Computed values

niobium mononitride (NbN) (space group P-6m2), Zn impurity, chemical-potential range limited by precipitation of the pure elements or by vacancies forming spontaneously, without other compounds as competing phases by RPBE on r²SCAN geometries (remark: the same calculation in r2SCAN missed its lab check) -> activation energy for Nb-vacancy-mediated diffusion at equilibrium under Nb-rich conditions, referenced to the most stable site 4.80 eV, Q (V_N mechanism, equilibrium, Nb-rich, from the most stable site) 6.02 eV, Q (V_Nb mechanism, equilibrium, N-rich, from the most stable site) 2.89 eV, activation energy for N-vacancy-mediated diffusion at equilibrium under N-rich conditions, referenced to the most stable site 11.75 eV